DFT results

Compound	Symmetry	System	Theory	Remark	Result
MgTi2O4	Fd-3m	+2.4% strain applied along the [111] axis	LAK	-	density of states within about 0.4 eV of the Fermi energy 0.614 states/eV per atom
PtPd2Al	Fmmm	-	HSE06	-	density of states within about 0.4 eV of the Fermi energy 0.361 states/eV per atom
Fe4Co3NiB4	Amm2	-	r2SCAN	-	density of states within about 0.4 eV of the Fermi energy 0.546 states/eV per atom; near-E_F spin polarization -53.28 %; largest local magnetic moment (spin contribution) 2.537 μ_B
Mo (molybdenum)	I4/mmm	-	PBEsol+SOC	-	density of states within about 0.4 eV of the Fermi energy 0.959 states/eV per atom
W6Ru7	R-3m	-	r2SCAN	-	density of states within about 0.4 eV of the Fermi energy 0.969 states/eV per atom; C11 380.1 GPa; C12 370.9 GPa; C13 215.4 GPa; C33 544.1 GPa; C44 89.00 GPa
Sc8TiP6	R-3	at p = 1.5 GPa	PBEsol	-	density of states within about 0.4 eV of the Fermi energy 0.482 states/eV per atom; G_H 44.85 GPa; polycrystalline Young's modulus (Hill) 113.1 GPa; C11 150.7 GPa; C12 61.51 GPa; C13 60.82 GPa
LuScTe2	P-3m1	-	LDA	-	density of states within about 0.4 eV of the Fermi energy 0.535 states/eV per atom
Lu3Si	Pm-3m	-	HSE12	-	density of states within about 0.4 eV of the Fermi energy 0.815 states/eV per atom
Ag4Co3IrTe8	R-3m	-	TM	-	density of states within about 0.4 eV of the Fermi energy 0.347 states/eV per atom
HfZrTi2Te8	P2/m	-2.25% uniaxial strain along [100]	LDA	-	density of states within about 0.4 eV of the Fermi energy 0.456 states/eV per atom
NiZn2O4	Imma	-1.5% (010) biaxial strain	r2SCAN	doubtful: the average over energy may be far from the value at the Fermi level itself, and can even change the other way	density of states within about 0.4 eV of the Fermi energy 0.337 states/eV per atom
FeRuAg2O8	I-4	-	r2SCAN	-	density of states within about 0.4 eV of the Fermi energy 0.237 states/eV per atom; near-E_F spin polarization 23.73 %; largest local magnetic moment (spin contribution) 1.270 μ_B
NbSn3S5Se3	Cm	-	LAK	-	density of states within about 0.4 eV of the Fermi energy 0.309 states/eV per atom
MnTiVSe4	Cm	moments aligned ↑↑↓↓	mBEEF	-	density of states within about 0.4 eV of the Fermi energy 0.517 states/eV per atom; largest local magnetic moment (spin contribution) 4.044 μ_B; energy relative to the ferromagnetically initialized state 18.69 meV per Mn atom
pentlandite-type Co9Se8	-	-	OFR2	-	density of states within about 0.4 eV of the Fermi energy 0.544 states/eV per atom
Ag12CuAu	Cmmm	+1% strain applied along the [100] axis	PBEsol	-	density of states within about 0.4 eV of the Fermi energy 0.264 states/eV per atom
HfTa3Nb3C7	R3m	at p = 2.5 GPa	r2SCAN	-	density of states within about 0.4 eV of the Fermi energy 0.297 states/eV per atom
CsTlRuBr6	P4_2/mmc	-	PBEsol	-	density of states within about 0.4 eV of the Fermi energy 0.475 states/eV per atom; near-E_F spin polarization -73.27 %; largest local magnetic moment (spin contribution) 1.338 μ_B; energy relative to the F-43m ordering -3.270 meV/atom
TiTa2NbS8	P2/m	+1.8% shear deformation between [100] and [001]	r2SCAN-L	-	density of states within about 0.4 eV of the Fermi energy 0.497 states/eV per atom
HfZrTi2As2	Cmcm	-	PBEsol	-	density of states within about 0.4 eV of the Fermi energy 0.581 states/eV per atom; G_H 76.66 GPa; polycrystalline Young's modulus (Hill) 196.8 GPa; ω_max(Γ) of the simulation cell 356.9 cm-1; energy relative to the I4mm ordering 0.030 meV/atom; VRH Poisson's ratio 0.284
Mg8Ag6AlSn	I4/mmm	-	PBEsol	-	density of states within about 0.4 eV of the Fermi energy 0.307 states/eV per atom
TaPtSe4	C2/c	-	r2SCAN+D3(BJ)	doubtful: the cell's symmetry or starting geometry may have kept it from a lower structure	density of states within about 0.4 eV of the Fermi energy 0.464 states/eV per atom; relative energy vs. the P-3m1 ordering with 0% heteroatomic pairs 88.99 meV/atom
Ba2Ru2O7	Fd-3m	-	r2SCAN	-	density of states within about 0.4 eV of the Fermi energy 0.838 states/eV per atom
C12H12Br2Cl2AuN2	P-1	-	r2SCAN+D4	-	density of states within about 0.4 eV of the Fermi energy 0.091 states/eV per atom